Simulation summary

Formula	System	Theory	Remark	Result
S_O near the amorphous HfO2/MoS2 monolayer heterointerface	0.9 Å from interface 2 in a-HfO2, coordinated by 3 Hf	HISS	one site in one model; a metastable level in HSE06; includes a wider rearrangement of the stack; not converged with the cell's size; the same calculation in HSE06 missed its lab check	defect level (+4/+3) above the valence band edge of monolayer MoS2 1.55 eV
O dangling bond with a single Si back neighbor near the interface of an amorphous SiO2 film on monolayer MoS2	0.5 Å into the a-SiO2 from interface 1	HSE06+D3(BJ)	one site in one model; includes a wider rearrangement of the stack; this method missed its lab check	defect level (+1/-1) above the valence band edge of monolayer MoS2 1.07 eV
V_S–Cl pair near the amorphous Al2O3/1L MoS2 heterointerface	within 1L MoS2, 1.5 Å away from interface no. 1	HSE06+D3(BJ)	one site in one model; one charge is only metastable; a broken-symmetry spin state; this method missed its lab check	defect level (-1/-2) above the valence band edge of monolayer MoS2 2.46 eV